RaAcIrPt (space group P3m1, No. 156) / linear response in PBEsol / electron-phonon coupling strength 0.18